{"formula": "Rh2SnGe", "sg": "P21/c", "xc": "DFT-r2SCAN", "shortest Rh–Ge bond length [Å]": 2.45, "shortest Rh–Sn bond length [Å]": 2.68}
{"formula": "EuPu₂H₈", "sg": "Immm, orthorhombic", "xc": "DFT-r2SCAN", "magnitude of ms(Eu) with SOC [Bohr magnetons]": 6.48, "magnitude of ms(Pu) with SOC [Bohr magnetons]": 4.13, "spin contribution to the total magnetic moment with SOC [μB per formula unit]": 16.66}
{"formula": "C₂₂H₂₂Cl₂S₂", "sg": "P1̄, triclinic", "xc": "r2SCAN with spin–orbit coupling", "spin splitting ΔEVB [meV]": 0.00, "α (VB spin splitting) [eV Å]": 0.00, "magnitude of the conduction-band spin splitting [meV]": 0.00, "spin-splitting strength α in the conduction band [eV Å]": 0.00}
{"formula": "C8H12O3", "sg": "P-1", "xc": "DFT-HSE06", "calculated band-gap energy [eV]": 6.69}